{"compound": "(110) Sc2RuNi surface", "space_group": "Fm-3m, No. 225", "system": "slab thickness = 4.4 Å", "method": "r²SCAN", "computed bandgap [eV]": 0.00}